According to DFT-r2SCAN, Co2Si3 (P-4c2) has a ρ_calc of 5.63 g/cm3, an energy relative to competing phases of 264 meV atom⁻¹, an atomization energy per atom of 4.86 eV/atom and a Fermi-level density of states of 0.50 per eV per atom.

As measured, HgCrO4 (monoclinic) has a density of 6.06 g/cm³ (298 K). At the DFT-r2SCAN level, beta-HgCrO4 shows a ρ_calc of 5.85 g/cm3, an energy relative to competing phases of -38 meV atom⁻¹ and an atomization energy per atom of 3.87 eV/atom.

At the DFT-r2SCAN level, Pt3Sn2Bi2 (P6_3/mmc, #194) shows a ρ_calc of 12.02 g/cm3, an energy relative to competing phases of 58 meV atom⁻¹, an atomization energy per atom of 4.43 eV/atom and a Fermi-level density of states of 0.42 per eV per atom.

According to DFT-r2SCAN, LiAlSiI6Br2 (P2_13, #198) has a ρ_calc of 3.51 g/cm3, an energy relative to competing phases of 39 meV atom⁻¹ and an atomization energy per atom of 2.65 eV/atom.

According to r2SCAN+U, NiFe2TcO6 (R3, #146) has a ρ_calc of 5.86 g/cm3 and an energy relative to competing phases of 32 meV atom⁻¹.

At the DFT-r2SCAN level, La6Lu3Ir (P63/mmc) shows a ρ_calc of 7.72 g/cm3, an atomization energy per atom of 4.57 eV/atom and a Fermi-level density of states of 1.31 per eV per atom.

At the DFT-r2SCAN level, MgBe2H6 (Ibam, #72) shows a ρ_calc of 0.93 g/cm3 and an atomization energy per atom of 2.72 eV/atom.

According to DFT-r2SCAN, Sr2TaSbO6 (I4/m, #87) has a ρ_calc of 6.64 g/cm3, an energy relative to competing phases of 172 meV atom⁻¹ and an atomization energy per atom of 5.81 eV/atom.

At the r2SCAN+U+rVV10 level, MgCoWCl7 (C2/m, #12) shows a ρ_calc of 3.78 g/cm3 and an energy relative to competing phases of 17 meV atom⁻¹.

According to r2SCAN+rVV10, Rb2LiBiBr6 (C2/m, #12) has a ρ_calc of 4.43 g/cm3, an energy relative to competing phases of 78 meV atom⁻¹ and an atomization energy per atom of 2.90 eV/atom.

According to r2SCAN+rVV10, RbGaGe2S6 (P1) has a ρ_calc of 3.42 g/cm3, an energy relative to competing phases of -25 meV atom⁻¹ and an atomization energy per atom of 3.84 eV/atom.

At the DFT-r2SCAN level, Ca2GdF7 (Immm, #71) shows a ρ_calc of 4.86 g/cm3, an energy relative to competing phases of 88 meV atom⁻¹ and an atomization energy per atom of 5.66 eV/atom.

Experimentally, AgO (P21/c) has a density of 7.483 g/cm³ (298 K). According to DFT-HSE06, AgO (P42/mmc) has a ρ_calc of 7.05 g/cm3.

According to DFT-r2SCAN, LuHS2 (P2_1/m, #11) has a ρ_calc of 5.52 g/cm3, an energy relative to competing phases of 34 meV atom⁻¹ and an atomization energy per atom of 4.63 eV/atom.

Experimentally, As (R-3m) has a density of 5.75 g/cm³ (calculated from X-ray cell) and a cohesive energy of 69 kcal/mol (0 K). According to DFT-r2SCAN, As (P-3m1, #164) has a ρ_calc of 4.53 g/cm3 and an atomization energy per atom of 2.88 eV/atom.

At the DFT-r2SCAN level, Tl2PdBrF3 (Amm2, #38) shows a ρ_calc of 7.01 g/cm3 and an atomization energy per atom of 3.23 eV/atom.

According to DFT-PBEsol, RbTl3Te4 (C2/m) has a ρ_calc of 7.61 g/cm3 and a Fermi-level density of states of 0.32 per eV per atom.

At the r2SCAN+U level, Ba3CrO5 (P4/mbm, #127) shows a ρ_calc of 6.18 g/cm3 and an energy relative to competing phases of 63 meV atom⁻¹.

Experimentally, LuAgTe2 (trigonal, CuScS2 type, P3m1) has a density of 8.06 g/cm³ (X-ray). According to r2SCAN+rVV10, LuAgTe2 (P-3m1, #164) has a ρ_calc of 8.14 g/cm3, an energy relative to competing phases of 9 meV atom⁻¹ and an atomization energy per atom of 4.18 eV/atom.

At the DFT-r2SCAN level, CaSnN2 (R-3m) shows a ρ_calc of 5.94 g/cm3, an energy relative to competing phases of -85 meV atom⁻¹ and an atomization energy per atom of 4.33 eV/atom.

At the DFT-r2SCAN level, Rh2TaSbO8 (Imm2) shows a ρ_calc of 7.97 g/cm3 and an atomization energy per atom of 5.37 eV/atom.

At the DFT-r2SCAN level, Hf5Ga4Pb (Pmmn, #59) shows a ρ_calc of 11.71 g/cm3, an energy relative to competing phases of 67 meV atom⁻¹, an atomization energy per atom of 5.05 eV/atom and a Fermi-level density of states of 0.54 per eV per atom.

When Al2Se3 (phase not stated) is measured, the cohesive energy is 3.93 eV per atom (heats of formation). When Al2Se3 (α) is measured, the density is 3.91 g/cm³. At the r2SCAN+rVV10 level, Al2Se3 (Imm2, #44) shows a ρ_calc of 3.90 g/cm3 and an atomization energy per atom of 4.11 eV/atom.

According to DFT-r2SCAN, CePt4Al4 (I4/mmm, #139) has a ρ_calc of 11.05 g/cm3, an energy relative to competing phases of 27 meV atom⁻¹, an atomization energy per atom of 5.67 eV/atom and a Fermi-level density of states of 0.50 per eV per atom.

According to r2SCAN+rVV10, KTiVO5 (Pmn2_1, #31) has a ρ_calc of 3.26 g/cm3 and an atomization energy per atom of 5.93 eV/atom.

According to DFT-r2SCAN, Ga3MoO6 (R-3, #148) has a ρ_calc of 6.61 g/cm3, an energy relative to competing phases of 52 meV atom⁻¹ and an atomization energy per atom of 5.11 eV/atom.

According to DFT-r2SCAN, LiWN2 (P6_3/mmc, #194) has a ρ_calc of 9.46 g/cm3, an atomization energy per atom of 5.47 eV/atom and a Fermi-level density of states of 0.44 per eV per atom.

At the DFT-r2SCAN level, cubic Na3SbS4 shows a ρ_calc of 2.85 g/cm3.

At the DFT-r2SCAN level, Zr4CoBe (I422, #97) shows a ρ_calc of 6.65 g/cm3, an energy relative to competing phases of 69 meV atom⁻¹, an atomization energy per atom of 5.30 eV/atom and a Fermi-level density of states of 0.94 per eV per atom.

According to DFT-r2SCAN, YPt4Al4 (P63/mmc) has a ρ_calc of 10.50 g/cm3, an energy relative to competing phases of 30 meV atom⁻¹, an atomization energy per atom of 5.73 eV/atom and a Fermi-level density of states of 0.34 per eV per atom.

According to DFT-r2SCAN, Fe2Ga2SiN5 (C2, #5) has a ρ_calc of 5.32 g/cm3, an energy relative to competing phases of 72 meV atom⁻¹, an atomization energy per atom of 4.90 eV/atom and a Fermi-level density of states of 0.71 per eV per atom.

At the DFT-r2SCAN level, TaFeRu2 (Fm-3m) shows a ρ_calc of 12.54 g/cm3, an atomization energy per atom of 6.62 eV/atom and a Fermi-level density of states of 0.24 per eV per atom.